First-principles data

r2SCAN+rVV10 shifted to the HSE06 gap predicts that KNaI2 (R-3m) has an onset of direct absorption at 1 per μm of 4.87 eV, a computed onset above band gap of 0.02 eV, an onset of direct absorption at 10 per μm of 5.70 eV, a direct absorption at 589 nm of 0.00 per μm and an efficiency of an ideal solar cell 0.5 μm thick by direct absorption of 0.0 %. r2SCAN+rVV10 shifted to the HSE06 gap gives ErOCl (R-3m) (remark: 4f levels left out) an onset of direct absorption at 1 per μm of 6.57 eV, a computed onset above band gap of 0.64 eV, an onset of direct absorption at 10 per μm of 7.04 eV, a direct absorption at 589 nm of 0.00 per μm and an efficiency of an ideal solar cell 0.5 μm thick by direct absorption of 0.0 %. r2SCAN shifted to the HSE06 gap predicts that Cs2PbV2O7 (R-3m) has an onset of direct absorption at 1 per μm of 4.50 eV, a computed onset above band gap of 0.05 eV, an onset of direct absorption at 10 per μm of 4.97 eV, a direct absorption at 589 nm of 0.00 per μm and an efficiency of an ideal solar cell 0.5 μm thick by direct absorption of 0.0 %. r2SCAN shifted to the HSE06 gap gives MgGeTeO6 (P-31c) an onset of direct absorption at 1 per μm of 4.93 eV, a computed onset above band gap of 0.20 eV, an onset of direct absorption at 10 per μm of 5.81 eV, a direct absorption at 589 nm of 0.00 per μm and an efficiency of an ideal solar cell 0.5 μm thick by direct absorption of 0.0 %. r2SCAN+rVV10 shifted to the HSE06 gap gives C10H10Cl2N2OS (P-1) an onset of direct absorption at 1 per μm of 3.67 eV, a computed onset above band gap of 0.05 eV, an onset of direct absorption at 10 per μm of 3.79 eV, a direct absorption at 589 nm of 0.00 per μm and an efficiency of an ideal solar cell 0.5 μm thick by direct absorption of 0.7 %. r2SCAN+rVV10 shifted to the HSE06 gap gives C6H4BF3O2 (P-1) an onset of direct absorption at 1 per μm of 4.88 eV, a computed onset above band gap of 0.29 eV, an onset of direct absorption at 10 per μm of 5.02 eV, a direct absorption at 589 nm of 0.00 per μm and an efficiency of an ideal solar cell 0.5 μm thick by direct absorption of 0.0 %. r2SCAN shifted to the HSE06 gap predicts that BaPtH4 (Immm) has an onset of direct absorption at 1 per μm of 3.25 eV, a computed onset above band gap of 0.34 eV, an onset of direct absorption at 10 per μm of 3.57 eV, a direct absorption at 589 nm of 0.00 per μm and an efficiency of an ideal solar cell 0.5 μm thick by direct absorption of 2.2 %. r2SCAN+rVV10 shifted to the HSE06 gap predicts that CsPuSiS4 (P-1) has an onset of direct absorption at 1 per μm of 2.93 eV, a computed onset above band gap of 0.01 eV, an onset of direct absorption at 10 per μm of 4.58 eV, a direct absorption at 589 nm of 0.00 per μm and an efficiency of an ideal solar cell 0.5 μm thick by direct absorption of 5.1 %. r2SCAN shifted to the HSE06 gap predicts that Rb2LaGaO4 (I-4) has an onset of direct absorption at 1 per μm of 5.03 eV, a computed onset above band gap of 0.53 eV, an onset of direct absorption at 10 per μm of 5.70 eV, a direct absorption at 589 nm of 0.00 per μm and an efficiency of an ideal solar cell 0.5 μm thick by direct absorption of 0.0 %. r2SCAN shifted to the HSE06 gap predicts that Gd5Y11O24 (P1) has an onset of direct absorption at 1 per μm of 5.55 eV, a computed onset above band gap of 0.12 eV, an onset of direct absorption at 10 per μm of 6.31 eV, a direct absorption at 589 nm of 0.00 per μm and an efficiency of an ideal solar cell 0.5 μm thick by direct absorption of 0.0 %. r2SCAN+rVV10 shifted to the HSE06 gap predicts that tetrafluorobenzene (P2_1/c) has an onset of direct absorption at 1 per μm of 5.33 eV, a computed onset above band gap of 0.39 eV, an onset of direct absorption at 10 per μm of 5.36 eV, a direct absorption at 589 nm of 0.00 per μm and an efficiency of an ideal solar cell 0.5 μm thick by direct absorption of 0.0 %. r2SCAN+rVV10 shifted to the HSE06 gap gives C21H18Si (P-1) an onset of direct absorption at 1 per μm of 4.99 eV, a computed onset above band gap of 0.01 eV, an onset of direct absorption at 10 per μm of 5.19 eV, a direct absorption at 589 nm of 0.00 per μm and an efficiency of an ideal solar cell 0.5 μm thick by direct absorption of 0.0 %. r2SCAN+rVV10 shifted to the HSE06 gap gives C10H10Br2N6O2Zn (P2_1/m) an onset of direct absorption at 1 per μm of 3.40 eV, a computed onset above band gap of 0.15 eV, an onset of direct absorption at 10 per μm of 3.74 eV, a direct absorption at 589 nm of 0.00 per μm and an efficiency of an ideal solar cell 0.5 μm thick by direct absorption of 1.7 %. r2SCAN+rVV10 shifted to the HSE06 gap predicts that C6H5N3O3 (P2_1/c) has an onset of direct absorption at 1 per μm of 3.85 eV, a computed onset above band gap of 0.04 eV, an onset of direct absorption at 10 per μm of 4.86 eV, a direct absorption at 589 nm of 0.00 per μm and an efficiency of an ideal solar cell 0.5 μm thick by direct absorption of 0.2 %. r2SCAN shifted to the HSE06 gap predicts that sanguite (potassium trichloridocuprate(II)) has an onset of direct absorption at 1 per μm of 2.99 eV, a computed onset above band gap of 0.01 eV, an onset of direct absorption at 10 per μm of 3.04 eV, a direct absorption at 589 nm of 0.00 per μm and an efficiency of an ideal solar cell 0.5 μm thick by direct absorption of 3.9 %. r2SCAN shifted to the HSE06 gap predicts that AgMgZnF6 (C2/c) has an onset of direct absorption at 1 per μm of 2.79 eV, a computed onset above band gap of 0.05 eV, an onset of direct absorption at 10 per μm of 2.87 eV, a direct absorption at 589 nm of 0.00 per μm and an efficiency of an ideal solar cell 0.5 μm thick by direct absorption of 7.1 %. r2SCAN+rVV10 shifted to the HSE06 gap predicts that C13H9NO2 (P2_1) has an onset of direct absorption at 1 per μm of 3.16 eV, a computed onset above band gap of 0.01 eV, an onset of direct absorption at 10 per μm of 3.17 eV, a direct absorption at 589 nm of 0.00 per μm and an efficiency of an ideal solar cell 0.5 μm thick by direct absorption of 3.1 %. r2SCAN shifted to the HSE06 gap predicts that Sr3CaNb2O9 (P2_1/c) has an onset of direct absorption at 1 per μm of 4.88 eV, a computed onset above band gap of 0.15 eV, an onset of direct absorption at 10 per μm of 5.12 eV, a direct absorption at 589 nm of 0.00 per μm and an efficiency of an ideal solar cell 0.5 μm thick by direct absorption of 0.0 %. r2SCAN+U shifted to the HSE06 gap predicts that CrP2O6 (C2/c) has an onset of direct absorption at 1 per μm of 4.76 eV, a computed onset above band gap of 0.54 eV, an onset of direct absorption at 10 per μm of 7.38 eV, a direct absorption at 589 nm of 0.00 per μm and an efficiency of an ideal solar cell 0.5 μm thick by direct absorption of 0.0 %. r2SCAN+U shifted to the HSE06 gap predicts that lithium nickel orthosilicate (Pc) has an onset of direct absorption at 1 per μm of 4.69 eV, a computed onset above band gap of 0.17 eV, an onset of direct absorption at 10 per μm of 5.36 eV, a direct absorption at 589 nm of 0.00 per μm and an efficiency of an ideal solar cell 0.5 μm thick by direct absorption of 0.0 %. r2SCAN+U shifted to the HSE06 gap gives rubidium iron tetrafluoride (P4/mbm) an onset of direct absorption at 1 per μm of 4.93 eV, a computed onset above band gap of 0.00 eV, an onset of direct absorption at 10 per μm of 5.86 eV, a direct absorption at 589 nm of 0.00 per μm and an efficiency of an ideal solar cell 0.5 μm thick by direct absorption of 0.0 %. r2SCAN shifted to the HSE06 gap + SOC gives Fr2LiAl3F12 (R-3m) an onset of direct absorption at 1 per μm of 9.15 eV, a computed onset above band gap of 0.04 eV, an onset of direct absorption at 10 per μm of 9.98 eV, a direct absorption at 589 nm of 0.00 per μm and an efficiency of an ideal solar cell 0.5 μm thick by direct absorption of 0.0 %. r2SCAN shifted to the HSE06 gap predicts that BaTb2PdO5 (P4/mbm) (remark: 4f levels left out) has an onset of direct absorption at 1 per μm of 4.12 eV, a computed onset above band gap of 0.19 eV, an onset of direct absorption at 10 per μm of 4.28 eV, a direct absorption at 589 nm of 0.00 per μm and an efficiency of an ideal solar cell 0.5 μm thick by direct absorption of 0.0 %. r2SCAN+rVV10 shifted to the HSE06 gap predicts that CsKSnSe2S (C2/m) has an onset of direct absorption at 1 per μm of 3.08 eV, a computed onset above band gap of 0.25 eV, an onset of direct absorption at 10 per μm of 3.58 eV, a direct absorption at 589 nm of 0.00 per μm and an efficiency of an ideal solar cell 0.5 μm thick by direct absorption of 3.5 %. r2SCAN+rVV10 shifted to the HSE06 gap predicts that C16H12N2O8Zn (Fdd2) has an onset of direct absorption at 1 per μm of 4.23 eV, a computed onset above band gap of 0.05 eV, an onset of direct absorption at 10 per μm of 4.35 eV, a direct absorption at 589 nm of 0.00 per μm and an efficiency of an ideal solar cell 0.5 μm thick by direct absorption of 0.0 %. r2SCAN+rVV10 shifted to the HSE06 gap predicts that Pm3TmS6 (R-3) (remark: 4f levels left out) has an onset of direct absorption at 1 per μm of 3.62 eV, a computed onset above band gap of 0.07 eV, an onset of direct absorption at 10 per μm of 3.87 eV, a direct absorption at 589 nm of 0.00 per μm and an efficiency of an ideal solar cell 0.5 μm thick by direct absorption of 0.7 %. r2SCAN+rVV10 shifted to the HSE06 gap predicts that K2Y2ZrS6 (C2/m) has an onset of direct absorption at 1 per μm of 3.50 eV, a computed onset above band gap of 0.67 eV, an onset of direct absorption at 10 per μm of 3.61 eV, a direct absorption at 589 nm of 0.00 per μm and an efficiency of an ideal solar cell 0.5 μm thick by direct absorption of 1.1 %. r2SCAN+rVV10 shifted to the HSE06 gap predicts that Cs2GaNpBr6 (C2/m) has an onset of direct absorption at 1 per μm of 3.58 eV, a computed onset above band gap of 0.30 eV, an onset of direct absorption at 10 per μm of 4.59 eV, a direct absorption at 589 nm of 0.00 per μm and an efficiency of an ideal solar cell 0.5 μm thick by direct absorption of 0.8 %. r2SCAN shifted to the HSE06 gap gives Na2TcCl2F4 (C2/m) an onset of direct absorption at 1 per μm of 4.16 eV, a computed onset above band gap of 0.86 eV, an onset of direct absorption at 10 per μm of 5.14 eV, a direct absorption at 589 nm of 0.00 per μm and an efficiency of an ideal solar cell 0.5 μm thick by direct absorption of 0.0 %. r2SCAN shifted to the HSE06 gap gives RbLi(NO3)2 (C2/c) an onset of direct absorption at 1 per μm of 5.54 eV, a computed onset above band gap of 0.21 eV, an onset of direct absorption at 10 per μm of 6.63 eV, a direct absorption at 589 nm of 0.00 per μm and an efficiency of an ideal solar cell 0.5 μm thick by direct absorption of 0.0 %. r2SCAN shifted to the HSE06 gap gives RbLiV2O6 (C2/c) an onset of direct absorption at 1 per μm of 4.49 eV, a computed onset above band gap of 0.10 eV, an onset of direct absorption at 10 per μm of 4.91 eV, a direct absorption at 589 nm of 0.00 per μm and an efficiency of an ideal solar cell 0.5 μm thick by direct absorption of 0.0 %. r2SCAN+rVV10 shifted to the HSE06 gap predicts that C5H7CdCl2NO2 (P2_12_12_1) has an onset of direct absorption at 1 per μm of 4.64 eV, a computed onset above band gap of 0.05 eV, an onset of direct absorption at 10 per μm of 4.73 eV, a direct absorption at 589 nm of 0.00 per μm and an efficiency of an ideal solar cell 0.5 μm thick by direct absorption of 0.0 %.